Simulation summary

orthorhombic Sc3Zn9Al2 [Immm, no. 71] | DFT (r2SCAN) | average Bader volume of Sc 12.2 Å^3 | average Bader volume of Zn 18.3 Å^3 | average Bader volume of Al 12.8 Å^3
La2Co3Sn [R-3m] | DFT (r2SCAN) | average Bader volume of La 21.6 Å^3 | average Bader volume of Co 17.5 Å^3 | average Bader volume of Sn 24.7 Å^3
orthorhombic YCo2B6 [Immm, no. 71] | DFT (r2SCAN) | average Bader volume of Y 12.8 Å^3 | average Bader volume of Co 9.3 Å^3 | average Bader volume of B 7.9 Å^3
tetragonal La2Pt4AuGa3 [P-4m2, no. 115] | DFT (r2SCAN) | average Bader volume of La 20.8 Å^3 | average Bader volume of Pt 23.1 Å^3 | average Bader volume of Au 21.7 Å^3 | average Bader volume of Ga 14.0 Å^3
hexagonal Sc2Fe3Ge [P6_3/mmc, no. 194] | DFT (r2SCAN) | average Bader volume of Sc 11.1 Å^3 | average Bader volume of Fe 15.9 Å^3 | average Bader volume of Ge 19.7 Å^3
Ag3Sc3HfTe8 [R-3m] | r²SCAN+rVV10 | average Bader volume of Ag 20.3 Å^3 | average Bader volume of Sc 11.9 Å^3 | average Bader volume of Hf 15.1 Å^3 | average Bader volume of Te 38.2 Å^3
tetragonal CaZn2Ga2 [I4/mmm, no. 139] | DFT (r2SCAN) | average Bader volume of Ca 14.4 Å^3 | average Bader volume of Zn 19.6 Å^3 | average Bader volume of Ga 20.2 Å^3
monoclinic Y2Zr4Ga3N3 [C2/c, no. 15] | DFT (r2SCAN) | average Bader volume of Y 15.8 Å^3 | average Bader volume of Zr 14.3 Å^3 | average Bader volume of Ga 25.1 Å^3 | average Bader volume of N 13.3 Å^3
ScIr2 [P63/mmc] | DFT (r2SCAN) | average Bader volume of Sc 10.6 Å^3 | average Bader volume of Ir 19.5 Å^3
rhombohedral Tl4Bi3SbSe8 [R-3m, no. 166] | r²SCAN+rVV10 | average Bader volume of Tl 30.2 Å^3 | average Bader volume of Bi 24.0 Å^3 | average Bader volume of Sb 22.9 Å^3 | average Bader volume of Se 31.4 Å^3
tetragonal ScTaIr6 [P4/mmm, no. 123] | DFT (r2SCAN) | average Bader volume of Sc 8.7 Å^3 | average Bader volume of Ta 11.0 Å^3 | average Bader volume of Ir 16.6 Å^3
cubic ScAg2In [Fm-3m, no. 225] | DFT (r2SCAN) | average Bader volume of Sc 11.8 Å^3 | average Bader volume of Ag 21.9 Å^3 | average Bader volume of In 20.9 Å^3
Y12Co5Al [Immm] | DFT (r2SCAN) | average Bader volume of Y 20.6 Å^3 | average Bader volume of Co 28.1 Å^3 | average Bader volume of Al 44.2 Å^3
orthorhombic Sc3Ru2Ge3 [Cmcm, no. 63] | DFT (r2SCAN) | average Bader volume of Sc 11.7 Å^3 | average Bader volume of Ru 21.6 Å^3 | average Bader volume of Ge 21.0 Å^3
orthorhombic BaPd5In2 [Immm, no. 71] | DFT (r2SCAN) | average Bader volume of Ba 25.2 Å^3 | average Bader volume of Pd 20.5 Å^3 | average Bader volume of In 18.8 Å^3
LaHg2Cd [Fm-3m] | DFT (r2SCAN) | average Bader volume of La 22.3 Å^3 | average Bader volume of Hg 27.9 Å^3 | average Bader volume of Cd 22.9 Å^3
FePt6Zn5 [Immm] | DFT (r2SCAN) | average Bader volume of Fe 9.7 Å^3 | average Bader volume of Pt 18.2 Å^3 | average Bader volume of Zn 10.1 Å^3
rhombohedral ScMg2Au2Zn2 [R-3m, no. 166] | DFT (r2SCAN) | average Bader volume of Sc 11.4 Å^3 | average Bader volume of Mg 7.0 Å^3 | average Bader volume of Au 33.5 Å^3 | average Bader volume of Zn 17.2 Å^3
cubic TaCoIrAl [F-43m, no. 216] | DFT (r2SCAN) | average Bader volume of Ta 12.8 Å^3 | average Bader volume of Co 13.4 Å^3 | average Bader volume of Ir 25.3 Å^3 | average Bader volume of Al 5.8 Å^3
monoclinic Rb3U2NpTe6 [C2/m, no. 12] | r²SCAN+rVV10 | average Bader volume of Rb 29.9 Å^3 | average Bader volume of U 24.9 Å^3 | average Bader volume of Np 24.3 Å^3 | average Bader volume of Te 50.6 Å^3
monoclinic Cr3Nb5Se20 [Pm, no. 6] | r²SCAN+rVV10 | average Bader volume of Cr 10.4 Å^3 | average Bader volume of Nb 13.1 Å^3 | average Bader volume of Se 26.0 Å^3
monoclinic gold(III) bromide [P2_1/c, no. 14] | r²SCAN+rVV10 | average Bader volume of Au 21.1 Å^3 | average Bader volume of Br 32.6 Å^3
orthorhombic iron monoaluminide [Cmmm, no. 65] | DFT (r2SCAN) | average Bader volume of Fe 16.5 Å^3 | average Bader volume of Al 9.0 Å^3
orthorhombic Y4SiCSb [Cmcm, no. 63] | DFT (r2SCAN) | average Bader volume of Y 16.9 Å^3 | average Bader volume of Si 42.3 Å^3 | average Bader volume of C 17.6 Å^3 | average Bader volume of Sb 44.9 Å^3
triclinic C14H10F3NO [P-1, no. 2] | r²SCAN+rVV10 | average Bader volume of C 9.6 Å^3 | average Bader volume of H 5.5 Å^3 | average Bader volume of O 18.0 Å^3 | average Bader volume of N 13.6 Å^3 | average Bader volume of F 14.8 Å^3
D03 Fe3Ga | DFT (r2SCAN) | average Bader volume of Fe 11.9 Å^3 | average Bader volume of Ga 13.0 Å^3
tetragonal V3CoNi4 [I4/mmm, no. 139] | DFT (r2SCAN) | average Bader volume of V 9.8 Å^3 | average Bader volume of Co 11.4 Å^3 | average Bader volume of Ni 12.3 Å^3
tetragonal Zr3TlIn2 [P4/mmm, no. 123] | DFT (r2SCAN) | average Bader volume of Zr 18.3 Å^3 | average Bader volume of Tl 26.8 Å^3 | average Bader volume of In 25.5 Å^3
TiPd4Pt3 [Immm] | DFT (r2SCAN) | average Bader volume of Ti 8.8 Å^3 | average Bader volume of Pd 14.9 Å^3 | average Bader volume of Pt 17.2 Å^3
tetragonal Ca2NiIr3Ga4 [P-4m2, no. 115] | DFT (r2SCAN) | average Bader volume of Ca 13.2 Å^3 | average Bader volume of Ni 15.4 Å^3 | average Bader volume of Ir 25.9 Å^3 | average Bader volume of Ga 14.4 Å^3
LaAgAu2Al2 [P-3m1] | DFT (r2SCAN) | average Bader volume of La 22.8 Å^3 | average Bader volume of Ag 18.8 Å^3 | average Bader volume of Au 30.9 Å^3 | average Bader volume of Al 10.0 Å^3
orthorhombic Sr2IrSi [Amm2, no. 38] | DFT (r2SCAN) | average Bader volume of Sr 21.7 Å^3 | average Bader volume of Ir 40.2 Å^3 | average Bader volume of Si 27.2 Å^3